Within PBEsol, HfTiN2 [P-6m2] is found to have a lowest optical phonon at the zone centre (negative if imaginary) of 190.0 cm⁻¹, a resistivity from phonons at 300 K (in the basal plane) of 26.83 μΩ cm, a resistivity from phonons at 300 K (along c) of 10.89 μΩ cm, an electron-phonon coupling constant λ of 0.336 and an electrons' mean free path at 300 K of 9.215 nm.

trigonal GaBP₂ [P3m1] was studied in PET-MAD-S 1.6 (machine-learned potential), where its lowest optical phonon at the zone centre (negative if imaginary) equals 134.2 cm⁻¹.